Calculated properties

## Ba2MgMoN4 (P3121)
PBEsol results
volume: 18.0 Å³ per atom

## Zn2NbOCl6 (C2/m, no. 12)
r2SCAN+rVV10 results
volume: 22.3 Å³ per atom